According to DFT (r2SCAN), tetragonal CaIr2As2 [I4/mmm, #139] has a theoretical density of 9.995 g cm⁻³, an average nearest-neighbor distance of 2.612 angstrom, a lattice constant a of 4.032 angstrom, a unit-cell parameter c of 11.74 angstrom and an average distance from the Ca site to its 16 nearest neighbors of 3.398 angstrom. At the hybrid DFT (HSE06) level, InGa3As4 [Amm2] shows a theoretical density of 5.328 g cm⁻³, an average nearest-neighbor distance of 2.482 angstrom, a lattice constant a of 4.093 angstrom, a lattice constant b of 8.194 angstrom, a unit-cell parameter c of 11.59 angstrom and a Ga–neighbour distance averaged over the 4 closest atoms of 2.483 angstrom. At the DFT (r2SCAN) level, In3Al2As3P2 [Cm] shows a theoretical density of 4.554 g cm⁻³, an average nearest-neighbor distance of 2.463 angstrom, a lattice constant a of 21.46 angstrom, a lattice constant b of 4.127 angstrom, a unit-cell parameter c of 5.857 angstrom and a conventional-cell β of 105.7 °. According to hybrid DFT (HSE06), rhombohedral ordered Cd0.75Hg0.25Se0.25Te0.75 [R3m, #160] has a theoretical density of 6.150 g cm⁻³, an average nearest-neighbor distance of 2.775 angstrom, a lattice constant a of 4.570 angstrom, a unit-cell parameter c of 44.76 angstrom and an average distance from the Hg site to its 4 nearest neighbors of 2.784 angstrom. Measurements on GeSSe (α) find a density of 4 g/cm³. According to r2SCAN+rVV10, monoclinic GeSSe [P21/m, #11] has a theoretical density of 4.735 g cm⁻³, an average nearest-neighbor distance of 2.444 angstrom, a lattice constant a of 6.055 angstrom, a lattice constant b of 3.511 angstrom, a unit-cell parameter c of 6.060 angstrom and a conventional-cell β of 90.68 °. According to DFT (r2SCAN), Ca2NiAuIn4 [Amm2] has a theoretical density of 7.319 g cm⁻³, an average nearest-neighbor distance of 2.785 angstrom, a lattice constant a of 7.682 angstrom, a lattice constant b of 4.418 angstrom, a unit-cell parameter c of 10.63 angstrom and a Ni–neighbour distance averaged over the 9 closest atoms of 2.858 angstrom. According to DFT (r2SCAN), Sr3PbTe4 [Pmmm] has a theoretical density of 5.482 g cm⁻³, an average nearest-neighbor distance of 3.322 angstrom, a lattice constant a of 4.715 angstrom, a lattice constant b of 6.671 angstrom, a unit-cell parameter c of 9.441 angstrom and an average distance from the Te site to its 6 nearest neighbors of 3.336 angstrom. At the DFT (r2SCAN) level, tetragonal AgPt5 [P4/mmm, #123] shows a theoretical density of 19.25 g cm⁻³, an average nearest-neighbor distance of 2.780 angstrom, a lattice constant a of 2.781 angstrom, a unit-cell parameter c of 12.08 angstrom and an average distance from the Pt site to its 12 nearest neighbors of 2.795 angstrom.